DFT results

Compound & Symmetry & Functional & Incompressibility [GPa] \\
\hline
tetragonal ZrPdAg intermetallic & P4/nmm & MACE-MPA-0 (machine-learned potential) & 107 \\
tetragonal W$_5$Fe intermetallic & P4/mmm & EAM (force field) & 270 \\
tetragonal LuScSe$_2$ (lutetium scandium selenide) & P4/mmm & PET-OMat-S (machine-learned potential) & 76 \\
orthorhombic Mg$_5$SSe$_4$ & Immm & PBEsol & 67 \\
LiSr2NS & P4/mmm & PBEsol & 57 \\
rhombohedral K$_3$Cu$_3$As$_2$ (potassium copper arsenide) & R-3m & PET-OMAD-S (machine-learned potential) & 27 \\
monoclinic AlLuO$_7$Si$_2$ & C2 & PBEsol & 162 \\
tetragonal Cd$_5$OS$_4$ & I-4m2 & LDA & 77 \\
BaOs2O6 & P-31m & r2SCAN & 99 \\
cubic MnIrTe (manganese iridium telluride) & F-43m & HSE06 & 125 \\
orthorhombic Al$_3$Co$_3$Li$_3$Nb$_2$V & Imm2 & PBEsol & 153 \\
rhombohedral NbCo$_3$Si$_4$ (niobium cobalt silicide) & R3 & PET-OMat-S (machine-learned potential) & 164 \\
tetragonal LaTi$_2$Ir$_2$ intermetallic & I4/mmm & PET-MAD-S 1.6 (machine-learned potential) & 118 \\
hexagonal Zr$_3$Ti$_3$Zn$_2$Si (zirconium titanium zinc silicide) & P-62m & PBEsol & 122 \\
tetragonal CaTiPt$_2$In intermetallic & I-4m2 & PET-MAD-S 1.6 (machine-learned potential) & 102 \\
tetragonal Li$_3$AgBr$_4$ (lithium silver bromide) & I-42m & SevenNet-0 (machine-learned potential) & 22 \\